Computed values

We ran r2SCAN on an O atom (bonded to 2 Ga at 1.79 to 1.80 Å) in amorphous indium-gallium oxide (1:2 In:Ga) (quenched, defect-free, sample ID 8) (remark: such values missed their lab check; a learned potential made the glass; the sign means little, as η is near 1) and found that its nuclear quadrupole coupling constant C_Q of ¹⁷O is 4.67 MHz and its asymmetry parameter of the nuclear quadrupole interaction is 0.93.
When the reaction Si2H6* → SiH3SiH2* + H* on Si-terminated MnP-type RhSi(011) (axes b < a < c) precovered with 4.4 CH2CHCH2 per nm² (1.58 nm² of surface per periodic cell) is calculated with optB88-vdW//rev-vdW-DF2 (remark: the same calculation in rev-vdW-DF2 missed its lab check on clean surfaces' barriers; the layer rearranges into a higher form than its reference, and a lower one may exist; the barrier may be too high, as the path starts above the reactants' lowest state; the saddle is mainly another motion than the bond's breaking), the E_TS − E(separately adsorbed products) is 1.76 eV.